[r2SCAN with HSE06 band edges] interface between Ni4B3 and InGaAs2(001) (remark: this method failed its lab check): φBn = 0.11 eV, φBp = 0.41 eV
[r2SCAN with HSE06 band edges] interface between α-FeSi2 and CdSe(000-1) (remark: this method failed a lab check: a barrier's change between two contacts on one III–V crystal; this method failed a lab check: a barrier's change between two nitrides or other such compounds on Si or Ge): φBn = 0.46 eV, φBp = 0.96 eV